Computed values

At the rev-vdW-DF2 level, CrGe [P2_13] (+0.5% isotropic strain within the (001) plane) shows a magnetic moment of 0.48 μB per atom.